Sr2CuGe (Amm2) by PBEsol -> Poisson's ratio (Voigt–Reuss–Hill average) 0.274, polycrystalline longitudinal sound velocity 3.647 km s⁻¹, polycrystalline shear wave velocity 2.034 km s⁻¹, θD^el 222.8 K
MgSiF6 (Fm-3m) by LDA -> Poisson's ratio (Voigt–Reuss–Hill average) 0.276, polycrystalline longitudinal sound velocity 7.657 km s⁻¹, polycrystalline shear wave velocity 4.259 km s⁻¹, θD^el 617.4 K